DFT results

- prereaction complex for the ligand exchange WOCl₄(g) + AlH(CH₃)₂(g) → WH(O)Cl₃(g) + Al(CH₃)₂Cl(g), singlet spin state: ωB97X-D3(BJ) Al-Cl distance (bond that the reaction forms) 3.55 Å, Al-Cl Mayer bond order (bond that the reaction forms) 0.00
- gaseous AlCl(OtBu)⁻, singlet, anion of: (tert-butoxo)chloroaluminium: ωB97X-D3(BJ) Al-Cl distance 2.351 Å, Al-O distance 1.759 Å, Cl-Al-O angle 101 degrees
- homogeneous gas reaction AlCl₃ + SiCl₃ → AlCl₂ + SiCl₄ (abstraction route): ωB97X-D3(BJ) Al-Cl distance (reacting bond in the first reactant) 2.07 Å, Al-Cl Mayer bond order (reacting bond in the first reactant) 1.27, Hirshfeld charge on the Al in the first reactant 0.54 e
- gaseous AlCl2(NMe2), name: dichloro(dimethylamido)aluminium: ωB97X-D3(BJ) Al-Cl distance (center to ligand) 2.083 Å, Al-N distance 1.750 Å, Cl-Al-Cl angle 119 degrees, Cl-Al-N angle 120 degrees
- gaseous AlCl3(NHMe2): PBE0-D3(BJ) Al-Cl distance (centre to ligand) 2.116 Å, Al-N distance (centre to ligand) 1.992 Å, intrinsic atomic orbital charge on the central Al 0.97 e, Bader charge on the central Al 2.44 e
- gaseous AlCl(NH2)2: PBE0-D3(BJ) Al-Cl distance (centre to ligand) 2.097 Å, Al-N distance (centre to ligand) 1.757 Å, intrinsic atomic orbital charge on the central Al 1.22 e, Bader charge on the central Al 2.44 e
- insertion reaction Al(CH₃)₂Cl + SiH₂ → Al(SiH₂Cl)(CH₃)₂ in the gas phase: ωB97X-D3(BJ) Al-Cl distance (reacting bond in the first reactant) 2.11 Å, Al-Cl Mayer bond order (reacting bond in the first reactant) 1.14, Hirshfeld charge on the Al in the first reactant 0.58 e
- gas-phase ligand exchange between AlCl₃ and SiH(CH₃)₃ to form AlHCl₂ and SiCl(CH₃)₃: ωB97X-D3(BJ) Al-Cl distance (reacting bond in the first reactant) 2.07 Å, Al-Cl Mayer bond order (reacting bond in the first reactant) 1.27, Hirshfeld charge on the Al in the first reactant 0.54 e, Si-H distance (reacting bond in the second reactant) 1.49 Å, Si-H Mayer bond order (reacting bond in the second reactant) 0.94, Hirshfeld charge on the Si in the second reactant 0.36 e